DFT results

PBEsol+DMFT run on Ni2AgIn in P4/mmm finished: largest long-lived d-shell local moment in the paramagnetic state = 0.082 μ_B, maximum equal-time d-shell moment = 0.968 μ_B, quasiparticle mass renormalization = 1.457
PBEsol+DMFT run on hexagonal Ca1 P1 Rh1 in P-6m2 finished: largest long-lived d-shell local moment in the paramagnetic state = 0.086 μ_B, maximum equal-time d-shell moment = 1.116 μ_B, quasiparticle mass renormalization = 1.079
PBEsol+DMFT run on ScAuCo4 in F-43m finished: largest long-lived d-shell local moment in the paramagnetic state = 0.813 μ_B, maximum equal-time d-shell moment = 1.587 μ_B, quasiparticle mass renormalization = 2.443
PBEsol+DMFT run on orthorhombic Fe1 Ir5 in Cmmm, +2.4% uniaxial strain along [100], other dimensions held finished: largest long-lived d-shell local moment in the paramagnetic state = 1.559 μ_B, maximum equal-time d-shell moment = 2.326 μ_B, quasiparticle mass renormalization = 1.804
PBEsol+DMFT run on trigonal Mn2 O6 Ti1 in P-31m (remark: not the ground state) finished: largest long-lived d-shell local moment in the paramagnetic state = 2.891 μ_B, maximum equal-time d-shell moment = 3.102 μ_B
PBEsol+DMFT run on orthorhombic C1 N1 Nb2 in Cmc21 finished: largest long-lived d-shell local moment in the paramagnetic state = 0.089 μ_B, maximum equal-time d-shell moment = 1.628 μ_B, quasiparticle mass renormalization = 1.084
PBEsol+DMFT run on cubic Ga1 Li2 Rh1 in F-43m finished: largest long-lived d-shell local moment in the paramagnetic state = 0.051 μ_B, maximum equal-time d-shell moment = 1.087 μ_B, quasiparticle mass renormalization = 1.055
PBEsol+DMFT run on tetragonal Ge1 Sc1 Ti1 in P4/nmm finished: largest long-lived d-shell local moment in the paramagnetic state = 0.293 μ_B, maximum equal-time d-shell moment = 1.662 μ_B, quasiparticle mass renormalization = 1.216
PBEsol+DMFT run on monoclinic Mo1 Re1 S6 Ti1 in Cm finished: largest long-lived d-shell local moment in the paramagnetic state = 0.099 μ_B, maximum equal-time d-shell moment = 1.742 μ_B, quasiparticle mass renormalization = 1.114
PBEsol+DMFT run on tetragonal Ba1 N2 Nb2 O4 Pb1 in I4mm finished: largest long-lived d-shell local moment in the paramagnetic state = 0.045 μ_B, maximum equal-time d-shell moment = 1.452 μ_B
PBEsol+DMFT run on cubic Ir1 Rh3 in Pm-3m finished: largest long-lived d-shell local moment in the paramagnetic state = 0.118 μ_B, maximum equal-time d-shell moment = 1.308 μ_B, quasiparticle mass renormalization = 1.148
PBEsol+DMFT run on rhombohedral Bi2 Cu1 O6 Ru1 in R3, at 6 GPa (remark: not the ground state) finished: largest long-lived d-shell local moment in the paramagnetic state = 1.546 μ_B, maximum equal-time d-shell moment = 1.955 μ_B
PBEsol+DMFT run on VTl2F4 in I4/mmm finished: largest long-lived d-shell local moment in the paramagnetic state = 2.953 μ_B, maximum equal-time d-shell moment = 3.000 μ_B
PBEsol+DMFT run on tetragonal Ca1 Co2 N1 Si2 in I4/mmm finished: largest long-lived d-shell local moment in the paramagnetic state = 0.141 μ_B, maximum equal-time d-shell moment = 1.338 μ_B, quasiparticle mass renormalization = 1.275
PBEsol+DMFT run on orthorhombic C1 N1 Nb1 Ta1 in Pmn21 finished: largest long-lived d-shell local moment in the paramagnetic state = 0.000 μ_B, maximum equal-time d-shell moment = 1.632 μ_B, quasiparticle mass renormalization = 1.035
PBEsol+DMFT run on tetragonal Au3 Nb1 in P4/mmm finished: largest long-lived d-shell local moment in the paramagnetic state = 0.129 μ_B, maximum equal-time d-shell moment = 1.766 μ_B, quasiparticle mass renormalization = 1.101
PBEsol+DMFT run on orthorhombic distrontium cuprate in Immm, +2% biaxial strain in the (010) plane finished: largest long-lived d-shell local moment in the paramagnetic state = 0.172 μ_B, maximum equal-time d-shell moment = 0.769 μ_B, quasiparticle mass renormalization = 1.749
PBEsol+DMFT run on orthorhombic Al1 Co1 Cu1 Ni1 in Pmmm finished: largest long-lived d-shell local moment in the paramagnetic state = 0.478 μ_B, maximum equal-time d-shell moment = 1.432 μ_B, quasiparticle mass renormalization = 1.733
PBEsol+DMFT run on full-Heusler Co2FeAl finished: largest long-lived d-shell local moment in the paramagnetic state = 2.566 μ_B, maximum equal-time d-shell moment = 2.777 μ_B
PBEsol+DMFT run on RuAsTe in P21/c finished: largest long-lived d-shell local moment in the paramagnetic state = 0.025 μ_B, maximum equal-time d-shell moment = 1.400 μ_B
PBEsol+DMFT run on monoclinic lutetium titanate in C2/m, +1.5% uniaxial strain along [001] finished: largest long-lived d-shell local moment in the paramagnetic state = 0.040 μ_B, maximum equal-time d-shell moment = 1.195 μ_B
PBEsol+DMFT run on ScTiAl4 in F-43m, on the lattice of ScHfAl4 finished: largest long-lived d-shell local moment in the paramagnetic state = 0.285 μ_B, maximum equal-time d-shell moment = 1.685 μ_B, quasiparticle mass renormalization = 1.187
PBEsol+DMFT run on RuCoPbO6 in P312 finished: largest long-lived d-shell local moment in the paramagnetic state = 1.176 μ_B, maximum equal-time d-shell moment = 1.985 μ_B
PBEsol+DMFT run on hexagonal Co6 Ga1 Si4 Zn1 in P6/mmm finished: largest long-lived d-shell local moment in the paramagnetic state = 0.289 μ_B, maximum equal-time d-shell moment = 1.353 μ_B, quasiparticle mass renormalization = 1.526